At the BEEF-vdW, on RPBE's structures level, a (001)-oriented monoclinic MgNiSi2 surface (P21/m) (slab: large) shows a ΔE_ads of H* (DFT, BEEF-vdW) of -0.51 eV.
At the BEEF-vdW, on RPBE's structures level, a (11-28)-oriented hexagonal Y2CuGeBi surface (P63/mmc) shows a ΔE_ads of H* (DFT, BEEF-vdW) of -0.70 eV, a CH3 adsorption energy (BEEF-vdW) of 0.06 eV and a difference in adsorption energies (H minus CH3) at the BEEF-vdW level of -0.76 eV.
At the BEEF-vdW, on RPBE's structures level, a (111)-oriented tetragonal Sc3ZrO surface (P4/mmm) (slab: large) (remark: relaxed again into space group Pm-3m) shows a ΔE_ads of H* (DFT, BEEF-vdW) of -1.03 eV.
At the BEEF-vdW, on RPBE's structures level, a (131)-oriented orthorhombic PrCuGa2 surface (Cmcm) (slab: large) shows a ΔE_ads of H* (DFT, BEEF-vdW) of -0.31 eV, a ΔE_ads of S* (DFT, BEEF-vdW) of -2.25 eV and an E_ads(H) − E_ads(S) (BEEF-vdW) of 1.93 eV.
According to BEEF-vdW, on RPBE's structures, the (10-1) surface of Li7Pd5 (C2/m) has a ΔE_ads of H* (DFT, BEEF-vdW) of -0.43 eV, a ΔE_ads of S* (DFT, BEEF-vdW) of -2.22 eV and an E_ads(H) − E_ads(S) (BEEF-vdW) of 1.79 eV.
According to BEEF-vdW, on RPBE's structures, the (100) surface of Ta4SiTe4 (Pbam) has a ΔE_ads of H* (DFT, BEEF-vdW) of 0.83 eV.
At the BEEF-vdW, on RPBE's structures level, a (100)-oriented monoclinic Sr3Ni2In3 surface (C2/m) shows a ΔE_ads of H* (DFT, BEEF-vdW) of -0.28 eV, a ΔE_ads of O* (DFT, BEEF-vdW) of -1.50 eV and an E_ads(H) − E_ads(O) (BEEF-vdW) of 1.23 eV.
According to BEEF-vdW, on RPBE's structures, a (10-10)-oriented hexagonal Nb3AsTe3 surface (P63/m) has a ΔE_ads of H* (DFT, BEEF-vdW) of -0.53 eV, an OH adsorption energy (BEEF-vdW) of -1.09 eV and a difference in adsorption energies (H minus OH) at the BEEF-vdW level of 0.56 eV.
At the BEEF-vdW, on RPBE's structures level, a (121)-oriented tetragonal Cr4Al surface (I4/m) shows a ΔE_ads of H* (DFT, BEEF-vdW) of -0.76 eV, a ΔE_ads of N* (DFT, BEEF-vdW) of -1.46 eV and an E_ads(H) − E_ads(N) (BEEF-vdW) of 0.69 eV.
At the BEEF-vdW, on RPBE's structures level, a (0001)-oriented rhombohedral Pd2Te3 surface (R-3m) shows a ΔE_ads of H* (DFT, BEEF-vdW) of 0.61 eV, a ΔE_ads of S* (DFT, BEEF-vdW) of 0.35 eV and an E_ads(H) − E_ads(S) (BEEF-vdW) of 0.26 eV.
According to BEEF-vdW, on RPBE's structures, a (101)-oriented orthorhombic HoPd2Si surface (Pnma) has a ΔE_ads of H* (DFT, BEEF-vdW) of -0.47 eV, a ΔE_ads of O* (DFT, BEEF-vdW) of -1.71 eV and an E_ads(H) − E_ads(O) (BEEF-vdW) of 1.24 eV.
At the BEEF-vdW, on RPBE's structures level, a (010)-oriented orthorhombic ReRu6Ga5 surface (Cmmm) shows a ΔE_ads of H* (DFT, BEEF-vdW) of -0.17 eV, a ΔE_ads of S* (DFT, BEEF-vdW) of -1.33 eV and an E_ads(H) − E_ads(S) (BEEF-vdW) of 1.15 eV.